formula & space group & functional & result & experiment \\
\hline
Co$_2$(SeO$_3$)(TeO$_3$) & R$\bar{3}$, rhombohedral & r²SCAN+U+rVV10 & volumetric mass density 5.07 g cm⁻³ & - \\
ordered Cs$_{0.5}$Na$_{0.5}$Sr$_3$Nb$_8$O$_{16}$ & Pm, monoclinic & r²SCANh & volumetric mass density 5.76 g cm⁻³; E$_{hull}$ (compound itself excluded from the hull) 27 meV per atom & - \\
Li$_2$TlMgSbSe$_4$ & Cm, monoclinic & r²SCAN+rVV10 & volumetric mass density 5.21 g cm⁻³; E$_{hull}$ (compound itself excluded from the hull) 37 meV per atom; crystal binding energy relative to isolated atoms 3.27 eV/atom & - \\
La$_3$Zn$_3$As$_3$N$_2$ & Pmmn, orthorhombic & r²SCAN+rVV10 & volumetric mass density 6.41 g cm⁻³; E$_{hull}$ (compound itself excluded from the hull) -35 meV per atom; crystal binding energy relative to isolated atoms 4.41 eV/atom & - \\
Ag$_2$SiS$_3$ & Cmc2$_1$, orthorhombic & r²SCAN+rVV10 & volumetric mass density 4.51 g cm⁻³; E$_{hull}$ (compound itself excluded from the hull) 16 meV per atom; crystal binding energy relative to isolated atoms 3.85 eV/atom & Ag2SiS3 (monoclinic, P21/c): density 4.3988 g/cm³ (calculated from X-ray cell) \\
chalcopyrite MgSnAs$_2$ & I$\bar{4}$2d, tetragonal & r2SCAN & volumetric mass density 4.40 g cm⁻³; E$_{hull}$ (compound itself excluded from the hull) -40 meV per atom; crystal binding energy relative to isolated atoms 3.09 eV/atom & - \\
nickel zirconium antimonide (Ni$_2$ZrSb) & P6$_3$/mmc, hexagonal & r2SCAN & volumetric mass density 8.68 g cm⁻³; E$_{hull}$ (compound itself excluded from the hull) 30 meV per atom; crystal binding energy relative to isolated atoms 4.97 eV/atom; electronic density of states at the Fermi level N(E$_F$) 0.71 per eV per atom & - \\
CrPt5Si & P4/mmm & r2SCAN & volumetric mass density 16.53 g cm⁻³; E$_{hull}$ (compound itself excluded from the hull) 0 meV per atom; crystal binding energy relative to isolated atoms 5.74 eV/atom; electronic density of states at the Fermi level N(E$_F$) 0.87 per eV per atom & - \\